Calculated properties

VTaCO (space group #187), keeping the VTaCN lattice
functional: RPBE
magnetic moment: 0.05 Bohr magnetons per atom

NiCu (space group R-3m), on the lattice of PtCu
functional: DFT (PBEsol)
remark: doubtful
magnetic moment: 0.15 Bohr magnetons per atom

RhPtCu$_2$ (space group #123)
functional: r2SCAN meta-GGA
magnetic moment: 0.36 Bohr magnetons per atom

perovskite KVF3 (space group Pm-3m)
functional: PBE+U
remark: not the ground state
magnetic moment: 0.60 Bohr magnetons per atom